DFT results

Task: estimate the HSE06 hybrid DFT result for substitutional Cd in diamond cubic Si in Fd-3m (charge 0, spin 1, about C3v symmetry, nucleus: Si with 4 Si at 2.35 to 2.36 Å, 3.71 Å from the atom with the most spin, mean of 3 alike) (remark: the ground state is unsure; the isotropic part lacks core polarization).
Answer: isotropic ²⁹Si hyperfine coupling a -5.54 MHz and axial ²⁹Si hyperfine coupling b (A∥ = a + 2b) -1.73 MHz